DFT results

crystal, case, theory, remark, result
amorphous HfO2 with adsorbed O-Ru(C6H6)(chd·H)* (OH density 6.7 per nm²) from the addition of Ru(C6H6)(chd) to O-H* with no gas-phase byproduct, "reaction Ru(C6H6)(chd·H)* + H2 → RuH(C6H6)* + chd·H2, 1.19 nm² supercell", HSE06-D3(BJ)//r2SCAN+rVV10, not checked against measurements; a lower path may exist; one patch of a glass that a learned potential made; other bonds change too, activation energy E_a referenced to the adsorbed state 0.65 eV; transition-state energy referenced to the reactants at infinite separation 0.50 eV
OH-terminated amorphous Al2O3 (7.2 OH nm⁻²), "reaction [C8H17O3P]H* + MoO2Cl2 → [C8H17O3P]MoO2Cl* + HCl at a full inhibitor layer of octylphosphonic acid (bound by OctPO3H2 → OctPO3H2*; 4.5 per nm²), 1.11 nm² supercell", r2SCAN+rVV10, not checked against measurements; a chelated product may be lower; one patch of a glass that a learned potential made; the reference layer relaxed to a lower form; the slab has a lower form, overall energy change of reaction from isolated reactants to isolated products 1.15 eV
methylated amorphous SiO2 with 2.8 × 10¹⁴ Si-CH3/cm² and 1.4 × 10¹⁴ OH/cm² (SiOCH model), "reaction O-H* + Ru(acac)3 → O-Ru(acac)2* + Hacac (Ru(acac)3 = tris(acetylacetonato)ruthenium) at a full inhibitor layer of (dimethylamino)trimethylsilane (bound by SiMe3(NMe2) + H* → SiC3H9* + C2H7N; 0.7 per nm²), in-plane cell area 1.45 nm², pressure of the gas 10 Pa", transition-state theory on r2SCAN+rVV10, not checked against measurements; an unconfirmed saddle; one patch of a glass that a learned potential made; the slab may have a lower form; with estimated vibrations, decadic logarithm of the reaction probability per incident molecule at 250 °C -15.9
"amorphous MoO3 with 4.1 OH per nm² (a model of molybdenum's native oxide), carrying the product of O-H* + Ru(tmm)(CO)3 → O-Ru(CO)3(tmm·H)*", "reaction Ru(CO)3(tmm·H)* + H2 → Ru(CO)2(tmm·H)(H2)* + CO, 1.46 nm² supercell", ωB97M-V//r2SCAN+rVV10, not checked against measurements; one patch of a glass that a learned potential made, reaction energy from the separated reactants to the adsorbed products 0.52 eV; overall energy change of reaction from isolated reactants to isolated products 0.75 eV; gaseous product desorption energy 0.22 eV
(110)-oriented Mo with a (2×1) superstructure of O in threefold hollows (one O per two surface Mo atoms), "reaction [C6H6N]* + MoO2Cl2 → Cl* + [C6H6N]MoO2Cl at a full inhibitor layer of aniline (bound by aniline → C6H6N* + ½ H2; 3.9 per nm²), less one molecule per cell,, 1.82 nm² supercell", r2SCAN+rVV10, not checked against measurements, overall energy change of reaction from isolated reactants to isolated products 0.44 eV
bare TiN(100), "reaction C8H17S* → C8H16 + SH* at a full inhibitor layer of 1-octanethiol (bound by OctSH → C8H17S* + ½ H2; 5.6 per nm²), 1.78 nm² cell", transition-state theory on optB88-vdW//r2SCAN+rVV10, r2SCAN+rVV10 missed its lab check on layers' densities and losses; with estimated vibrations, log10 k_fwd (k_fwd in s⁻¹) at 250 °C -14.4
"wz-CoO(0001) with 5.7 bridging OH nm⁻², as a model of the native oxide on cobalt", "HfCl4 adsorbed on a full inhibitor layer of butylphosphonic acid (bound by BuPO3H2 → PC4H10O3* + H*; 2.8 per nm²), less one molecule per cell,, 1.40 nm² supercell", rev-vdW-DF2//r2SCAN+rVV10, not checked against measurements; includes a rearrangement of the surface; this method nearly closes the oxide's gap, E_ads of the molecule (negative = bound) -2.67 eV
bare copper(111), "reaction Hf(OiPr)4 → C12H27HfO4* + H* (by C-H scission; Hf(OiPr)4 = tetraisopropoxohafnium) at a full inhibitor layer of acetic acid (bound by AcOH → C2H3O2* + ½ H2; 6.7 per nm²), less one molecule per cell,, 1.48 nm² supercell", optB88-vdW//r2SCAN+rVV10, "not checked against measurements; the inhibitors move aside, over an unknown barrier", "transition-state energy referenced to the reactants at infinite separation -0.20 eV; activation energy E_a referenced to the adsorbed state 0.93 eV; ΔE_TS, inhibited minus uninhibited surface, each at its best site 0.49 eV; reaction energy from the separated reactants to the adsorbed products -0.81 eV"